With DFT (PBE), we obtain for HfNiSi2(100) surface (space group Pmn21) (3.9 Å thick film) a work function φ of 4.4 eV. Calculations on platinum(001) surface (7.8 Å thick film) with DFT (PBEsol) yield a work function φ of 5.8 eV. Measurements on Pt (Fm-3m) find a work function of 5.36 eV (approximate value).